Computed values

Crystal; Space group; System; Theory; Remark; Result
AgAu2Ba8P; P2/m, monoclinic; neutral gold vacancy defect, 24-atom cell; HISS; -; N(E) within ~0.4 eV of EF 0.761 states/eV per atom
ordered AgTe0.5S1.5; Cc, monoclinic; -; GGA-PBEsol; -; calculated min. direct gap 0.899 eV
CsLi2BiBr6; R-3; Ni substituting for Li, 1 in 6; HSE06 hybrid DFT; doubtful; calculated widest band gap in the vicinity of the Fermi level 1.415 eV
Cu8Si (100); I4/mmm, tetragonal; 3.8 Å film; HSE06 hybrid DFT; -; calculated E_gap 0.0 eV
InRh4TiMg2; P4/mmm, tetragonal; neutral rhodium vacancy defect, 32-atom cell; GGA-PBEsol; -; N(E) within ~0.4 eV of EF 0.307 states/eV per atom
ordered WS1.5Se0.5; P2_1/m, monoclinic; 2D form, 1 layer; PET-MAD-S 1.6+D3(BJ) (machine-learned potential); -; formation energy -0.8 eV per atom
IrKTeSe; C2/m, monoclinic; -; HLE17; -; direction-averaged hole mass mh (harmonic mean) 1.262 m_0
Pt5Ni4Cu; P4/mmm; (110) surface, 7.6 Å film; EAM (force field); -; E_surf 2.5 J/m²
NbRuAu; Cmcm; neutral Nb vacancy, 36-atom cell; r2SCAN meta-GGA; -; N(E) within ~0.4 eV of EF 0.493 states/eV per atom
Sc2NiGa; P4/mmm; (110) surface, 4.5 Å film; PET-OMat-S (machine-learned potential); -; E_surf 1.2 J/m²
Hf3TiP4; P3m1; (11-20) surface, 5.4 Å film; r2SCAN meta-GGA; -; calculated E_gap 0.0 eV
AlNdSiGe; P3m1, trigonal; -; MACE-MPA-0 (machine-learned potential); -; "aggregate shear-wave velocity VS 2.365 km s⁻¹; Debye temperature from elastic constants 283.6 K"